Computed values

HfMoO5 (Pmn2_1) (external pressure of 4 GPa) was studied in GGA-PBEsol (remark: doubtful), where its orientationally averaged effective hole mass (harmonic average) equals 3.275 m_0. Within GGA-PBE, ScInAl2O6 (R3) (remark: doubtful) is found to have an orientationally averaged effective hole mass (harmonic average) of 5.234 m_0. Within GGA-PBE, Ba2Bi2O5 (P2_1/c) (remark: doubtful) is found to have an orientationally averaged effective hole mass (harmonic average) of 1.191 m_0. MgCdAs2O7 (C2) (same cell size and shape as MgZnAs2O7) was studied in GGA-PBEsol, where its orientationally averaged effective hole mass (harmonic average) equals 2.304 m_0. AgYSTe (R3m) was studied in GGA-PBEsol, where its orientationally averaged effective hole mass (harmonic average) equals 0.234 m_0. Within GGA-PBE, GeSn2N4 (Pm) (external pressure of 2 GPa) (remark: doubtful) is found to have an orientationally averaged effective hole mass (harmonic average) of 2.066 m_0. anatase TiO2 (-3% biaxial (100) strain at constant perpendicular cell length) was studied in GGA-PBEsol, where its orientationally averaged effective hole mass (harmonic average) equals 1.387 m_0, its strain energy per atom equals 29.96 meV per atom and its mean in-plane normal stress in the tension-positive convention equals -15.01 GPa. Experiment gives unstrained TiO2 (anatase, I41/amd) a hole mass of 0.8 m_e. Within LAK, AgH4SbO4 (P2/m) is found to have an orientationally averaged effective hole mass (harmonic average) of 1.610 m_0. Within r2SCAN+SOC, Pb3SnTi2O9 (Cm) is found to have an orientationally averaged effective hole mass (harmonic average) of 0.664 m_0. NaLaHfTiO6 (F-43m) was studied in GGA-PBEsol (remark: doubtful), where its orientationally averaged effective hole mass (harmonic average) equals 1.387 m_0. Within GGA-PBEsol, Sr3ZrTi2O9 (P4/mmm) is found to have an orientationally averaged effective hole mass (harmonic average) of 1.400 m_0. marcasite-type RuP2 (Pnnm) was studied in r²SCAN (remark: doubtful), where its orientationally averaged effective hole mass (harmonic average) equals 0.327 m_0.